First-principles data

At the LAK on r2SCAN geometries level, an O atom (bonded to 1 In and 2 Ga; 3.95 Å from the defect) at an O vacancy (charge +2; the missing O was bonded to 2 In and 2 Zn; nearest metals Zn at 1.6 Å, Zn at 1.9 Å, In at 2.5 Å, In at 2.6 Å and Ga at 3.0 Å) in amorphous InGaZnO4 quenched at 270 K/ps (remark: such values missed their lab check; a learned potential made the glass; includes a lasting rearrangement of the glass) shows an oxygen-17 quadrupolar coupling C_Q of 3.71 MHz.
At the DFT-r2SCAN level, an O atom (bonded to 3 In and 1 Ga; 2.66 Å from the defect) at an O vacancy holding one H (charge -1; as H on metal; the missing O was bonded to 3 In and 1 Zn; nearest metals In at 2.2 Å, In at 2.2 Å, Zn at 2.3 Å, In at 2.3 Å and Ga at 3.2 Å) in amorphous indium gallium zinc oxide with an atomic ratio of In:Ga:Zn = 4:2:3 (remark: such values missed their lab check; a learned potential made the glass; it may ionize in a larger cell; metals trap two of the electrons, and in HSE06 such forms are almost never as stable as charge +1) shows an oxygen-17 quadrupolar coupling C_Q of 1.63 MHz and a quadrupolar asymmetry of 0.81.
At the LAK on r2SCAN geometries level, an O atom (of a hydroxyl; neighbours Zn at 1.99 Å (which has 4 O), Ga at 2.05 Å (5 O), In at 2.24 Å (4 O); H at 0.977 Å; 0.98 Å from the defect) at interstitial H (charge -1; as a hydroxyl; nearest metals Ga at 2.3 Å, In at 2.4 Å, In at 2.4 Å, Zn at 2.5 Å and Ga at 2.5 Å) in amorphous indium gallium zinc oxide with an atomic ratio of In:Ga:Zn = 2:2:1 (remark: such values missed their lab check; a learned potential made the glass; it may ionize in a larger cell; metals trap two of the electrons, and in HSE06 such forms are almost never as stable as charge +1) shows an oxygen-17 quadrupolar coupling C_Q of -5.75 MHz and a quadrupolar asymmetry of 0.62.
At the HSE06 on r2SCAN geometries level, an O atom (bonded to 3 In; 3.22 Å from the defect) at an O vacancy (charge +2; the missing O was bonded to 3 In; nearest metals In at 2.2 Å, In at 2.6 Å, In at 2.7 Å, In at 3.4 Å and In at 3.7 Å) in amorphous-phase In2O3 (remark: such values missed their lab check; a learned potential made the glass; includes a lasting rearrangement of the glass) shows an oxygen-17 quadrupolar coupling C_Q of 5.49 MHz.
At the LAK on r2SCAN geometries level, an O atom (bonded to 1 In, 1 Ga and 1 Zn; 2.00 Å from the defect) at interstitial H (charge -1; as a hydroxyl; nearest metals Zn at 2.5 Å, Ga at 2.9 Å, In at 2.9 Å, Ga at 2.9 Å and In at 3.0 Å) in amorphous indium gallium zinc oxide with an atomic ratio of In:Ga:Zn = 3:1:2 (remark: such values missed their lab check; a learned potential made the glass; it may ionize in a larger cell; metals trap two of the electrons, and in HSE06 such forms are almost never as stable as charge +1) shows an oxygen-17 quadrupolar coupling C_Q of -4.09 MHz.
According to DFT-r2SCAN, an O atom (bonded to 1 Ga and 3 Zn; 2.87 Å from the defect) at an O vacancy holding two H (charge 0; as two H on metals; the missing O was bonded to 2 Ga and 1 Zn; nearest metals Ga at 1.7 Å, Zn at 1.9 Å, Ga at 2.9 Å, Zn at 3.4 Å and Zn at 3.6 Å) in amorphous Ga-Zn oxide (Ga:Zn = 1:5) (remark: such values missed their lab check; a learned potential made the glass; includes a lasting rearrangement of the glass) has an oxygen-17 quadrupolar coupling C_Q of 1.69 MHz and a quadrupolar asymmetry of 0.87.
At the DFT-r2SCAN level, an O atom (bonded to 1 In and 2 Zn; 3.61 Å from the defect) at interstitial H (charge -1; as H on metal; nearest metals Zn at 1.6 Å, In at 2.0 Å, Zn at 2.3 Å, Zn at 2.8 Å and In at 3.3 Å) in amorphous In-Zn-O with In:Zn = 1:2 (remark: such values missed their lab check; a learned potential made the glass; usually not the lowest form at this charge) shows an oxygen-17 quadrupolar coupling C_Q of 5.11 MHz and a quadrupolar asymmetry of 0.38.
According to LAK on r2SCAN geometries, an O atom (bonded to 1 In and 2 Ga at 1.88 to 2.14 Å) in amorphous In-Ga-O with In:Ga = 1:1 (defect-free, quenched sample 2) (remark: such values missed their lab check; a learned potential made the glass) has an oxygen-17 quadrupolar coupling C_Q of 4.31 MHz.
According to r2SCAN with semicore states, an O atom (bonded to 1 In, 1 Ga and 2 Zn at 1.87 to 2.27 Å) in amorphous In-Ga-Zn oxide (In:Ga:Zn = 1:1:2) (defect-free, quenched sample 1) (remark: such values missed their lab check; a learned potential made the glass) has an oxygen-17 quadrupolar coupling C_Q of -2.43 MHz.
At the DFT-r2SCAN level, an O atom (bonded to 4 Zn; to 1 Ga and 3 Zn without the defect; 2.36 Å from the defect) at an O vacancy holding one H (charge -1; as H on metal; the missing O was bonded to 1 Ga and 3 Zn; nearest metals Zn at 1.5 Å, Zn at 1.6 Å, Zn at 1.8 Å, Zn at 2.0 Å and Zn at 3.3 Å) in amorphous Ga-Zn-O with Ga:Zn = 1:2 (remark: such values missed their lab check; a learned potential made the glass; metals trap two of the electrons, and in HSE06 such forms are almost never as stable as charge +1) shows an oxygen-17 quadrupolar coupling C_Q of -1.60 MHz and a quadrupolar asymmetry of 0.50.
According to HSE06 on r2SCAN geometries, an O atom (bonded to 1 In, 1 Ga and 2 Zn; 3.05 Å from the defect) at an O vacancy holding one H (charge +1; as H on metal; the missing O was bonded to 2 In and 2 Zn; nearest metals Zn at 2.0 Å, In at 2.2 Å, In at 2.2 Å, Zn at 2.5 Å and Zn at 3.5 Å) in amorphous indium gallium zinc oxide with an atomic ratio of In:Ga:Zn = 2:1:1 (remark: such values missed their lab check; a learned potential made the glass) has an oxygen-17 quadrupolar coupling C_Q of -1.07 MHz.
According to HSE06 on r2SCAN geometries, an O atom (of a hydroxyl; neighbours Ga at 1.85 Å (which has 4 O), Ga at 1.94 Å (5 O); H at 1.008 Å; 1.01 Å from the defect) at interstitial H (charge +1; as a hydroxyl; nearest metals Ga at 2.2 Å, Ga at 2.3 Å, Ga at 2.6 Å, Ga at 2.9 Å and Ga at 2.9 Å) in amorphous-phase Ga2O3 (remark: such values missed their lab check; a learned potential made the glass; includes a lasting rearrangement of the glass) has an oxygen-17 quadrupolar coupling C_Q of 4.77 MHz and a quadrupolar asymmetry of 0.60.
At the DFT-r2SCAN level, an O atom (bonded to 2 In, 1 Ga and 1 Zn; 3.47 Å from the defect) at an O vacancy holding one H (charge -1; as H on metal; the missing O was bonded to 2 In, 1 Ga and 1 Zn; nearest metals Ga at 2.0 Å, In at 2.2 Å, In at 2.2 Å, Zn at 2.3 Å and In at 3.4 Å) in amorphous indium gallium zinc oxide with an atomic ratio of In:Ga:Zn = 5:1:3 (remark: such values missed their lab check; a learned potential made the glass; it may ionize in a larger cell; metals trap two of the electrons, and in HSE06 such forms are almost never as stable as charge +1) shows an oxygen-17 quadrupolar coupling C_Q of 3.46 MHz and a quadrupolar asymmetry of 0.46.
According to DFT-r2SCAN, an O atom (bonded to 2 In and 1 Ga; 3.73 Å from the defect) at an O vacancy holding two H (charge +2; as one H on metal and a hydroxyl; the missing O was bonded to 2 In and 2 Zn; nearest metals In at 2.0 Å, Zn at 2.2 Å, In at 2.4 Å, Zn at 2.7 Å and Zn at 3.1 Å) in amorphous indium gallium zinc oxide with an atomic ratio of In:Ga:Zn = 3:1:1 (remark: such values missed their lab check; a learned potential made the glass) has an oxygen-17 quadrupolar coupling C_Q of 5.94 MHz and a quadrupolar asymmetry of 0.56.
According to LAK on r2SCAN geometries, an O atom (bonded to 1 In and 3 Zn; 3.16 Å from the defect) at an O vacancy (charge +2; the missing O was bonded to 1 In, 1 Ga and 1 Zn; nearest metals Ga at 2.3 Å, Zn at 2.4 Å, In at 2.5 Å, Ga at 2.7 Å and Zn at 3.2 Å) in amorphous In-Ga-Zn oxide (In:Ga:Zn = 1:3:6) (remark: such values missed their lab check; a learned potential made the glass) has an oxygen-17 quadrupolar coupling C_Q of -2.43 MHz.
At the LAK on r2SCAN geometries level, an O atom (bonded to 3 In and 1 Ga; 2.98 Å from the defect) at an O vacancy (charge +2; the missing O was bonded to 3 In and 1 Ga; nearest metals In at 2.2 Å, In at 2.4 Å, Ga at 2.6 Å, In at 2.8 Å and In at 3.8 Å) in amorphous In-Ga-Zn oxide (In:Ga:Zn = 4:1:1) (remark: such values missed their lab check; a learned potential made the glass) shows an oxygen-17 quadrupolar coupling C_Q of 2.14 MHz.
According to HSE06 on r2SCAN geometries, an O atom (bonded to 1 In and 3 Zn; 3.95 Å from the defect) at interstitial H (charge +1; as a hydroxyl; nearest metals Zn at 2.5 Å, Zn at 2.5 Å, Zn at 2.5 Å, Zn at 2.6 Å and Zn at 2.7 Å) in amorphous In-Zn oxide (In:Zn = 1:5) (remark: such values missed their lab check; a learned potential made the glass; the sign means little, as η is near 1) has an oxygen-17 quadrupolar coupling C_Q of -1.75 MHz.
At the LAK on r2SCAN geometries level, an O atom (bonded to 2 In and 1 Zn; 3.79 Å from the defect) at interstitial H (charge -1; as a hydroxyl; nearest metals Zn at 2.4 Å, Zn at 2.5 Å, Zn at 2.5 Å, Ga at 2.7 Å and In at 2.8 Å) in amorphous indium gallium zinc oxide with an atomic ratio of In:Ga:Zn = 5:1:6 (remark: such values missed their lab check; a learned potential made the glass; it may ionize in a larger cell; metals trap two of the electrons, and in HSE06 such forms are almost never as stable as charge +1; includes a lasting rearrangement of the glass) shows an oxygen-17 quadrupolar coupling C_Q of 3.95 MHz.
According to DFT-r2SCAN, an O atom (bonded to 3 In; 3.55 Å from the defect) at an O vacancy holding one H (charge -1; as H on metal; the missing O was bonded to 3 In and 1 Ga; nearest metals In at 1.7 Å, Ga at 2.2 Å, In at 2.2 Å, Ga at 2.5 Å and Ga at 3.5 Å) in amorphous In-Ga-O with In:Ga = 2:1 (remark: such values missed their lab check; a learned potential made the glass; metals trap two of the electrons, and in HSE06 such forms are almost never as stable as charge +1; the sign means little, as η is near 1) has an oxygen-17 quadrupolar coupling C_Q of 3.29 MHz and a quadrupolar asymmetry of 0.90.